{"compound": "B2 MgAu", "system": "Cu-for-Au substitution (Cu_Au), substituted fraction x = 1/16", "method": "DFT-PBE", "remark": "doubtful", "energy of substitution [eV]": 1.00}
{"compound": "Ga₃Al₂PSb₄", "space_group": "Imm2", "system": "(100) surface, film thickness 6.4 Å", "method": "DFT-PBE", "remark": "doubtful: it includes the strain energy of another functional's geometry", "specific surface energy [J/m²]": 0.54}
{"compound": "rock-salt PbSe", "space_group": "Fm-3m", "system": "(110) surface, 6.5 Å film", "method": "DFT-PBEsol", "specific surface energy [J/m²]": 0.60}
{"compound": "sodium thioantimonate", "space_group": "I4̄3m", "system": "(001) surface, film thickness 7.1 Å", "method": "DFT-r2SCAN", "average distance from each atom to its closest neighbor [angstrom]": 2.545, "vertical distance between the film's topmost and bottommost nuclei [angstrom]": 6.527, "closest atom–atom distance [angstrom]": 2.332}
{"compound": "cubic boron arsenide", "method": "GW (G0W0@PBE)", "computed band gap [eV]": 1.64, "measured": "band gap = 1.82 eV (zincblende)"}
{"compound": "indium aluminum nitride InAlN₂", "space_group": "P3m1", "system": "(112̄0) surface, film thickness 6.6 Å", "method": "DFT (LDA)", "average distance from each atom to its closest neighbor [angstrom]": 1.890, "vertical distance between the film's topmost and bottommost nuclei [angstrom]": 5.251, "closest atom–atom distance [angstrom]": 1.796}
{"compound": "potassium indium sulfide KInS₂", "space_group": "I4̄2d", "system": "(110) surface, film thickness 5.1 Å", "method": "DFT-PBE", "EA [eV]": 2.36}
{"compound": "Si₇C₃Ge₄", "space_group": "R3m", "method": "DFT (LDA)", "N(E) within ~0.4 eV of E_F [states/eV per atom]": 0.124}
{"compound": "Ga4AlAs5", "space_group": "Imm2", "system": "(100) surface, 4.0 Å film", "method": "DFT-PBEsol", "remark": "doubtful: the k-points may have missed a band edge, or a crossing of bands", "EA [eV]": 3.71}
{"compound": "Zr4H7O", "space_group": "P-43m", "method": "WC", "remark": "doubtful: it includes the strain energy of another functional's geometry", "excess enthalpy over a mechanical mixture of Fm3̄m ZrH₂ and Fm3̄m ZrO₂ [meV per atom]": 27.62}
{"compound": "4H-niobium diselenide", "system": "free-standing 2D crystal, 1 monolayer", "method": "DFT-r2SCAN", "N(E) within ~0.2 eV of E_F [states/eV per atom]": 0.909}
{"compound": "palladium tetrafluoride", "space_group": "I4₁md", "method": "DFT-PBEsol", "computed E_g^dir [eV]": 0.814}
{"compound": "Ga2NP", "space_group": "R3m", "method": "SevenNet-l3i5 (machine-learned potential)", "ΔH_f [eV per atom]": -0.17}
{"compound": "lonsdaleite (C)", "space_group": "P63/mmc", "system": "(10-10) surface, 8.7 Å film, hydrogen-capped", "method": "DFT-PBE", "ionization potential [eV]": 3.12}
{"compound": "cobalt metastannate", "space_group": "R3̄", "method": "DFT-PBEsol", "remark": "doubtful: it includes the strain energy of another functional's geometry", "ΔH_f [eV per atom]": -1.26}
{"compound": "TiGeO4", "space_group": "Cmmm", "system": "(100) surface, 12.8 Å film", "method": "B3LYP", "computed E_g^dir [eV]": 3.512}
{"compound": "WZrS₃Se", "space_group": "P3m1", "method": "r2SCAN+D3(BJ)", "lattice constant a [angstrom]": 3.392, "c lattice constant [angstrom]": 12.45}
{"compound": "titanium gallium oxide TiGa₃O₆", "space_group": "R3", "method": "DFT-PBE", "highest spin magnetic moment among all atomic sites [μ_B]": 0.799}
{"compound": "germanium nitride", "space_group": "I4̄3d", "method": "DFT-r2SCAN", "volume [Å³/atom]": 11.3}
{"compound": "boron nitride", "space_group": "P6̄m2", "system": "free-standing 2D crystal, 3 layers thick", "method": "DFT-HSE06", "ionization potential [eV]": 6.54}
{"compound": "scandium copper indium oxide ScCu₂InO₄", "space_group": "P3̄m1", "system": "neutral Cu vacancy (V_Cu), periodic cell with 32 atoms", "method": "DFT-PBEsol", "remark": "doubtful", "computed widest band gap in the vicinity of the Fermi level [eV]": 1.217}
{"compound": "zinc-blende indium phosphide", "system": "(110) surface, film thickness 10.5 Å", "method": "HSE06@PBE", "ionization potential [eV]": 5.58, "measured": "ionisation energy = 5.69 eV ((110) face, photothreshold)"}
{"compound": "NaCl-type hafnium carbide", "system": "(001) surface, film thickness 6.9 Å", "method": "DFT-PBEsol", "workfunction [eV]": 3.95, "measured": "HfC (Fm-3m): work function = 3.4 eV"}
{"compound": "chalcopyrite ZnSiP2", "space_group": "I-42d", "method": "DFT (LDA)", "volume [Å³/atom]": 18.3}